Calculated properties

compound & space group & method & result \\
\hline
cobalt silicide (Co3Si) & Cmcm, orthorhombic & PBEsol & density 8.23 g/cm³; energy above competing phases 10 meV/atom; states at Fermi level 0.49 per eV per atom \\
strontium gallium sulfide (SrGaS3) & C2, monoclinic & r2SCAN & density 3.53 g/cm³; energy above competing phases 46 meV/atom; cohesive energy 4.11 eV/atom \\
Cu2ZnAs2 & P3m1 & r2SCAN+rVV10 & density 6.65 g/cm³; energy above competing phases 155 meV/atom; cohesive energy 3.18 eV/atom; states at Fermi level 0.21 per eV per atom \\
titanium boride (Ti2B) & I4/mcm, tetragonal & r2SCAN & density 4.67 g/cm³; energy above competing phases 167 meV/atom; cohesive energy 5.61 eV/atom; states at Fermi level 0.91 per eV per atom \\
strontium platinum telluride (Sr3PtTe4) & C2/m, monoclinic & r2SCAN & density 5.82 g/cm³; energy above competing phases 35 meV/atom; cohesive energy 4.11 eV/atom; states at Fermi level 0.14 per eV per atom \\
barium ruthenium oxide (Ba3RuO5) & Cmmm, orthorhombic & r2SCAN & density 6.56 g/cm³; energy above competing phases -7 meV/atom; cohesive energy 5.36 eV/atom; states at Fermi level 0.13 per eV per atom \\
gallium zirconium oxide (Ga2ZrO3) & P21/c, monoclinic & r2SCAN & density 5.65 g/cm³; energy above competing phases 38 meV/atom; cohesive energy 5.74 eV/atom; states at Fermi level 0.05 per eV per atom \\
SnSr3OS4 & Cm, monoclinic & r2SCAN & density 3.86 g/cm³; energy above competing phases 95 meV/atom; cohesive energy 4.54 eV/atom \\